First-principles data

When an O atom (bonded to 1 In and 3 Zn; 3.35 Å from the defect) at an O vacancy (charge +2; the missing O was bonded to 1 In, 1 Ga and 2 Zn; nearest metals Zn at 1.7 Å, Zn at 2.1 Å, Ga at 2.3 Å, In at 2.7 Å and Zn at 3.1 Å) in a-InGaZnO (In:Ga:Zn = 1:1:4) is calculated with DFT (r2SCAN) (remark: not checked against measurements; a learned potential made the glass; without the cell's charged background, about 0.2 eV higher per unit of positive charge; with the core hole its sign may differ), the initial-state O 1s core-level shift (CLS) from the mean O binding energy in the defect-free film is 0.10 eV and the ΔE_B(O 1s, initial state) with respect to the same site in the defect-free cell is 0.09 eV. When the gas-phase ion-pair formation e⁻ + Si(GeH3)(OMe)3 → Si(OMe)3⁺ + GeH3⁻ + e⁻ is calculated with PBE0-D3(BJ)//ωB97X-D3(BJ) (remark: not checked against measurements), the 0 K thermochemical threshold energy is 7.81 eV. We ran HSE06 (relaxed in HSE06) + transition-state theory with r2SCAN prefactors on V_O in a-In-Ga-Zn-O (In:Ga:Zn = 4:2:3) (168-atom supercell, sample 6) (remark: a learned potential made the glass; not checked against measurements; corrected for the glass's own relaxation) and found that its activation energy of the defect's diffusivity at charge +2, 100 to 400 °C is 1.22 eV and its Arrhenius pre-exponential of the diffusivity as log10(D_0 in cm²/s), q = +2, T = 100–400 °C is -0.9. When the gas-phase dissociative electron attachment e⁻ + GeMe(CF3) → Ge(CF3) + CH3⁻ is calculated with ωB97M-V//ωB97X-D3(BJ) (remark: not checked against measurements), the 0 K thermochemical threshold energy is 2.78 eV.